Computed values

Within DFT-r2SCAN, Rb2KAsO4 (I-42m) is found to have a hole eff. mass (ab plane) of 2.4 m0. Zr2MnIn intermetallic (Pmma) was studied in DFT-r2SCAN (remark: With all its spins parallel, the crystal lies 13 meV per spin above this order in r2SCAN, which is far less than in the model. So its spins don't follow the model, and none of these values can be relied on), where its ⟨μ_spin(Mn)⟩ including induced moments equals 2.95 μ_B. SrAuGa2Sn intermetallic (Imm2) was studied in DFT-r2SCAN, where its interband part of Im ε(ω) at a photon energy of 0.5 eV equals 95, its interband part of Im ε(ω) at a photon energy of 0.75 eV equals 49, its interband part of Im ε(ω) at a photon energy of 1 eV equals 32, its interband part of Im ε(ω) at a photon energy of 1.25 eV equals 18, its interband part of Im ε(ω) at a photon energy of 1.5 eV equals 17 and its interband part of Im ε(ω) at a photon energy of 2 eV equals 18. Within r2SCAN+U+rVV10, sodium mercury manganese chloride (NaHgMnCl6) (C2/c) is found to have a VB1–VB2 splitting in the spin channel of the VBM of 0.00 eV. Within r2SCAN+rVV10, platinum aluminum oxide (Pt3AlO8) (R-3m) is found to have a N_5d(EF) of Pt in states/(eV·Pt atom) of 0.50, a N_3p(EF) of Al in states/(eV·Al atom) of 0.026 and a N_2p(EF) of O in states/(eV·O atom) of 0.26. Within r2SCAN+U+rVV10 shifted to the HSE06 gap, iron palladium chloride (Fe2PdCl8) (C2/m) is found to have a n∞ of 1.93, a high-frequency dielectric constant of 3.72, a real part of the complex refractive index at 589 nm of 2.02, a birefringence in the long-wavelength limit of 0.192, a birefringence Δn at 589 nm of 0.240 and an Abbe's number of 12. ZrSiTe4 (Cmc21) was studied in r2SCAN+rVV10, where its effective mass of holes in the c direction equals 0.42 m0, its mh* (∥ b) equals 0.62 m0 and its hole effective mass along [100] equals 0.88 m0. potassium americium fluoride (K3AmF8) (I4/mmm) was studied in DFT-r2SCAN, where its potassium 3p occupation number per atom equals 6.0, its occupied K 3p band center relative to the valence band maximum equals -9.71 eV, its americium 6d occupation number per atom equals 1.1, its occupied Am 6d band center relative to the valence band maximum equals -3.11 eV, its americium 5f occupation number per atom equals 5.5 and its occupied Am 5f band center relative to the valence band maximum equals -1.74 eV.